compound, system, theory, remark, result
a-HfO2 (6.7 OH/nm²), "H2O adsorbed on a full inhibitor layer of 1-hexyne (bound by BuCCH + OH* → C6H9* + H2O; 5.0 per nm²), 1.19 nm² cell", transition-state theory on rev-vdW-DF2//r²SCAN+rVV10, r2SCAN+rVV10 missed its lab check on layers' densities and losses; one patch of a glass that a learned potential made; the reference surface relaxed to a lower form, activation energy for molecular desorption from the Arrhenius equation at 250 °C 0.71 eV; log10 of the rate coefficient for molecular desorption in s⁻¹ at 150 °C 8.2; log10 of the rate coefficient for molecular desorption in s⁻¹ at 250 °C 9.8; log10 of the rate coefficient for molecular desorption in s⁻¹ at 350 °C 10.9; log10 of the rate coefficient for molecular desorption in s⁻¹ at 450 °C 11.7
"H/Ru(0001) (θ = 1 ML, fcc hollows)", "MoOCl4 adsorbed, 1.01 nm² cell", transition-state theory on r²SCAN+rVV10, not checked against measurements; another reaction may be faster; crowded by its periodic images; the adsorbed molecule is an ion, "activation energy for molecular desorption from the Arrhenius equation at 250 °C 0.91 eV; lg(A/s⁻¹) for desorption of the undissociated molecule, T = 250 °C 16.3; log10 of the rate coefficient for molecular desorption in s⁻¹ at 150 °C 5.5; log10 of the rate coefficient for molecular desorption in s⁻¹ at 250 °C 7.6; log10 of the rate coefficient for molecular desorption in s⁻¹ at 350 °C 8.9; log10 of the rate coefficient for molecular desorption in s⁻¹ at 450 °C 9.9"